Calculated properties

crystal & case & method & remark & log10 of the ratio of the uptake rate on Cu(111) to that on SiOCH at 250 °C & log10 of the ratio of the uptake rate on Cu(111) to that on SiOCH at 350 °C \\
\hline
bare Cu(111) versus methylated amorphous SiO$_2$ (SiOCH model) with 2.8 Si-CH$_3$ per nm² and 1.4 OH per nm² & initial uptake of (2,4-dimethylpentadienyl)(ethylcyclopentadienyl)ruthenium after the inhibitor (dimethylamino)trimethylsilane (100 Pa; a layer with a one-molecule gap in each cell wherever it stays, which leaves SiOCH with none), P$_{prec}$ = 10 Pa & transition-state theory on optB88-vdW//r²SCAN+rVV10 (no better than guessing on published processes) & r2SCAN+rVV10 missed its lab check on sticking probabilities; first steps on ideal surfaces, not a film's selectivity; one patch of a glass that a learned potential made; the slab may have a lower form; this approach missed its lab check on selectivity; uptake on Cu(111) may be too high; uptake on SiOCH may be too low & 2.1 & 1.4 \\